formula; symmetry; functional; negative of the reaction energy for H₂ uptake [eV per molecule]; H₂ uptake by weight in the first reaction step [%]
Ti3Al; P63/mmc; r²SCAN; 1.68; 0.59